DFT results

We ran anisotropic Eliashberg theory in PBEsol on cubic BaAgH3 in Pm-3m and found that its superconducting transition temperature from anisotropic Eliashberg theory is 5.1 K. When trigonal Re3B2 in P-3m1 is calculated with anisotropic Eliashberg theory in PBEsol, the superconducting transition temperature from anisotropic Eliashberg theory is 5.1 K. When orthorhombic Mg2Cd in Cmcm is calculated with anisotropic Eliashberg theory in PBEsol, the superconducting transition temperature from anisotropic Eliashberg theory is 0.0 K. When fluorite-type ScH2 in Fm-3m is calculated with anisotropic Eliashberg theory in PBEsol, the superconducting transition temperature from anisotropic Eliashberg theory is 0.0 K. We ran anisotropic Eliashberg theory in PBEsol on rhombohedral ordered Hf0.5Zr0.5N in R-3m and found that its superconducting transition temperature from anisotropic Eliashberg theory is 7.5 K. When LaAg3Al2 in P6/mmm is calculated with anisotropic Eliashberg theory in PBEsol, the superconducting transition temperature from anisotropic Eliashberg theory is 1.8 K. We ran anisotropic Eliashberg theory in PBEsol on orthorhombic BaCa2PtAu3 in Imm2 and found that its superconducting transition temperature from anisotropic Eliashberg theory is 0.0 K. We ran anisotropic Eliashberg theory in PBEsol on BaTl2Ga2 in I4/mmm and found that its superconducting transition temperature from anisotropic Eliashberg theory is 0.2 K.